First-principles data

DFT (PBEsol) run on (11-20) SrNi2F6 surface (space group No. 162), 5.2 Å thick film finished: maximum site-projected spin moment = 1.616 μB
DFT-LDA run on ScIn2CrO6 (space group R3) finished: maximum site-projected spin moment = 2.969 μB